compound & space group & theory & result \\
\hline
Ca6Pt2N & P21/c & r²SCAN & volume 26 Å³ per atom \\
CaPtZn$_{2}$Ga & Imm2, no. 44 & r²SCAN & formation energy -0.6 eV per atom \\